Simulation summary

Task: estimate the r²SCAN result for KRb3I4 in Cmmm (under biaxial strain of -2% in the (001) plane).
Answer: softest optical mode frequency at q = 0 (negative if unstable) 22.33 cm^-1, relative permittivity ε_r (electronic contribution, averaged over directions) 2.697 and zero-frequency electronic refractive index (directional average) 1.642

Q: What does rev-vdW-DF2 give for Ge2SSe3 in Pm?
A: The calculated VBM–CBM gap is 0.00 eV.